At the r2SCAN level, Y3Cu4Al2 in C2/m shows a Fermi-level DOS projected onto Y 4d orbitals (per eV per Y atom) of 0.92, a Fermi-level DOS projected onto Cu 3d orbitals (per eV per Cu atom) of 0.11 and a Fermi-level DOS projected onto Al 3p orbitals (per eV per Al atom) of 0.72.

At the r2SCAN level, Sc3CoGa5 in Amm2 shows an electric field gradient Vzz at Co of -1.91 ×10²¹ V/m², a cobalt electric field gradient (EFG) asymmetry parameter of 0.69, a size of the Co NMR quadrupolar coupling CQ of 19.4 MHz and a highest nuclear quadrupole resonance frequency of cobalt of 3.95 MHz.